LaAcF6 in Fm-3m; r²SCAN; ρ_calc: 7.71 g/cm^3; E_coh: 5.83 eV/atom
B2 Be1 N2 in R-3m, rhombohedral; r²SCAN; ρ_calc: 2.76 g/cm^3; E_coh: 5.67 eV/atom; D(E_F): 0.092 per eV per atom
As1 Bi1 O4 in P21/m, monoclinic; r²SCAN+D4; ρ_calc: 6.62 g/cm^3; decomposition energy (negative if stable): 22 meV per atom; vs experimental value: As1 Bi1 O4 (monoclinic, P21/c): density = 7.14 g/cm³ (298 K)
Li2BC in R3m; PBE; ρ_calc: 1.52 g/cm^3; decomposition energy (negative if stable): 2 meV per atom; E_coh: 4.62 eV/atom; D(E_F): 0.15 per eV per atom
Li2CaSnS4 in I-42m; r²SCAN; ρ_calc: 2.90 g/cm^3; decomposition energy (negative if stable): 40 meV per atom; E_coh: 3.90 eV/atom
TlCdAsTe3 in Pc; r²SCAN; ρ_calc: 6.39 g/cm^3; decomposition energy (negative if stable): 62 meV per atom; E_coh: 2.37 eV/atom
delafossite CuAlO2 in R-3m, rhombohedral; r²SCAN; ρ_calc: 5.14 g/cm^3; decomposition energy (negative if stable): -27 meV per atom; E_coh: 5.58 eV/atom; vs experimental value: density = 5.104 g/cm³ (rhombohedral, X-ray)
matlockite-type BaClF; r²SCAN; ρ_calc: 4.53 g/cm^3; decomposition energy (negative if stable): -54 meV per atom; E_coh: 5.04 eV/atom; vs experimental value: density = 4.51 g/cm³ (tetragonal, 291 K)
SrZn2Ge2O7 in Cmcm; r²SCAN; ρ_calc: 4.57 g/cm^3; decomposition energy (negative if stable): 14 meV per atom; E_coh: 4.76 eV/atom
spinel Sn3N4; r²SCAN; ρ_calc: 7.42 g/cm^3; decomposition energy (negative if stable): 89 meV per atom; E_coh: 4.05 eV/atom; vs experimental value: density = 7.42 g/cm³ (γ, spinel)
Br4 Na2 Zn1 in Pmn21, orthorhombic; PBEsol; ρ_calc: 3.42 g/cm^3
Cu6 P2 S1 in P-3m1, trigonal; r²SCAN; ρ_calc: 6.38 g/cm^3; decomposition energy (negative if stable): 29 meV per atom; E_coh: 3.80 eV/atom; D(E_F): 0.37 per eV per atom
AuAsTe4 in C2/m; PBEsol; ρ_calc: 8.24 g/cm^3; D(E_F): 0.34 per eV per atom
F2 K1 O2 P1 in Pnma, orthorhombic; r²SCAN; ρ_calc: 2.52 g/cm^3; decomposition energy (negative if stable): 4 meV per atom; E_coh: 4.65 eV/atom
hexagonal BaAl2Si2O8 in P-3c1, trigonal; PBEsol; ρ_calc: 3.29 g/cm^3; vs experimental value: BaAl2Si2O8 (celsian, C2/c): density = 3.37 g/cm³ (from specific gravity)
Cd1 Na1 P1 in P4/nmm, tetragonal; r²SCAN; ρ_calc: 4.17 g/cm^3; decomposition energy (negative if stable): 40 meV per atom; E_coh: 2.26 eV/atom